Calculations on SmPdSi (samarium palladium silicide) in Pnma with r2SCAN yield a minimum palladium–silicon bond distance d_min of 2.53 Å and a minimum samarium–palladium bond distance d_min of 3.03 Å.
With r²SCAN+rVV10, we obtain for CmH₂At in R3̄m a minimum Cm–H interatomic distance of 2.28 Å and a minimum hydrogen–astatine bond distance d_min of 3.23 Å.
Calculations on Li2PbGeTe4 in Cm with r²SCAN+rVV10 yield a minimum germanium–tellurium bond distance d_min of 2.58 Å, a minimum lithium–tellurium bond distance d_min of 2.76 Å and a minimum lead–tellurium bond distance d_min of 3.12 Å.
With r²SCAN+U, we obtain for Ba3Ni2NpO9 in P-3m1 a minimum nickel–oxygen bond distance d_min of 2.01 Å, a minimum neptunium–oxygen bond distance d_min of 2.05 Å and a minimum barium–oxygen bond distance d_min of 2.74 Å.
With r2SCAN, we obtain for Hf₂NiRhCu₂Al₂ in P4̄m2 a minimum hafnium–copper bond distance d_min of 2.64 Å, a minimum hafnium–nickel bond distance d_min of 2.64 Å, a minimum copper–aluminum bond distance d_min of 2.66 Å, a minimum nickel–aluminum bond distance d_min of 2.66 Å and a minimum rhodium–aluminum bond distance d_min of 2.68 Å.
Calculations on U₂N₂Po in I4/mmm with r2SCAN yield a minimum uranium–nitrogen bond distance d_min of 2.27 Å and a minimum uranium–polonium bond distance d_min of 3.50 Å.
Calculations on Mg₆Pt₅Cu intermetallic in P2/m with r2SCAN yield a minimum magnesium–platinum bond distance d_min of 2.70 Å and a minimum magnesium–copper bond distance d_min of 2.74 Å.
Calculations on Na₂Nb₂(P₂O₇)₃ in P6₃/m with r2SCAN yield a minimum phosphorus–oxygen bond distance d_min of 1.47 Å, a minimum niobium–oxygen bond distance d_min of 1.96 Å and a minimum sodium–oxygen bond distance d_min of 2.34 Å.